[r²SCAN+rVV10] hydroxylated α-phase Al2O3(0001) at 15.3 bridging OH per nm², reaction O-H* + GeH4 → O-GeH3* + H2 (first ligand exchange), computational cell spanning 1.37 nm^2 (remark: charges from the smooth valence density): Bader charge of the reacting Ge atom at the transition state = 1.57 e